At the DFT-HSE06 level, interstitial hydrogen near the 4H-SiC(11-20)/SiO2 interface (2.2 Å deep in the amorphous SiO2 measured from interface #1, number of O bonds 1 for charge +1 e and 1 for charge -1 e) (remark: one site in one model; the defect moves or rebonds away from this site; its depth differs with its charge) shows a net spin polarization N↑ − N↓ in charge state +1 of 0.00 μB, a length of the shortest bond formed by the H atom, with O, charge state +1 of 0.965 Å and an intrinsic atomic orbital charge, H atom, q = +1 of 0.41 e.